DFT results

We ran HSE06 + spin-orbit coupling on free holes in Hf(AsO4)F (C2/m, #12) (remark: The holes are so heavy that they may hop rather than move in bands, which the calculation assumes) and found that its Seebeck coefficient at 300 K (doping 1e+18 per cm³) is 786 μV/K, its Seebeck coefficient at 300 K (doping 1e+19 per cm³) is 588 μV/K, its Seebeck coefficient at 300 K (doping 1e+20 per cm³) is 389 μV/K and its Seebeck coefficient at 300 K (doping 1e+21 per cm³) is 190 μV/K.

We ran DFT-r2SCAN on ScZrAl4 (F-43m, #216) and found that its plasma energy is 2.8 eV, its root mean square Fermi speed is 0.41 ×10⁶ m/s, its states of both spins at Fermi level is 0.32 per eV per atom, its electron phonon coupling lambda is 0.11, its transport electron phonon coupling is 0.12 and its phonon energy below which half of the transport coupling lies is 25 meV.

We ran r2SCAN + spin-orbit coupling on electrons in C8H10K4O13 (C2) (remark: The electrons are so heavy that they may hop rather than move in bands, which the calculation assumes) and found that its Seebeck coefficient at 900 K (doping 1e+18 per cm³) is -779 μV/K, its Seebeck coefficient at 900 K (doping 1e+19 per cm³) is -581 μV/K, its Seebeck coefficient at 900 K (doping 1e+20 per cm³) is -382 μV/K and its Seebeck coefficient at 900 K (doping 1e+21 per cm³) is -180 μV/K.

We ran r2SCAN + spin-orbit coupling on free holes in ZnMoTeO6 (P21212, #18) and found that its Seebeck coefficient at 600 K (doping 1e+18 per cm³) is 829 μV/K, its Seebeck coefficient at 600 K (doping 1e+19 per cm³) is 631 μV/K, its Seebeck coefficient at 600 K (doping 1e+20 per cm³) is 432 μV/K and its Seebeck coefficient at 600 K (doping 1e+21 per cm³) is 232 μV/K.